[DFT-PBEsol] InSnBr3 [R3c], (11-20) surface, 11.9 Å film (remark: doubtful: the cells may differ in a second way, such as a distortion that only some of them made, so their differences needn't come from the stated change): electron affinity = 3.64 eV
[DFT-r2SCAN] FrKCl2 [R-3m], (11-20) surface, 11.7 Å film: electron affinity = 1.09 eV
[DFT-PBEsol] CsRbY2Se4 [P-6m2], (11-20) surface, 10.4 Å film: electron affinity = 2.43 eV
[AM05] Pt3NiO8, sheet: electron affinity = 6.47 eV
[DFT-r2SCAN] monoclinic RbKSb2S4 [C2], (100) surface, film thickness 11.4 Å: electron affinity = 2.97 eV
[optPBE-vdW] orthorhombic YWN3 [Ama2], (010) surface, film thickness 21.7 Å: electron affinity = 3.56 eV
[DFT-HSE06] monoclinic Cu2HgIn2S5 [Cm], (010) surface, film thickness 7.9 Å: electron affinity = 4.25 eV
[r2SCAN+rVV10] monoclinic indium niobate (InNbO4) [C2/m], (001) surface, film thickness 13.3 Å: electron affinity = 5.23 eV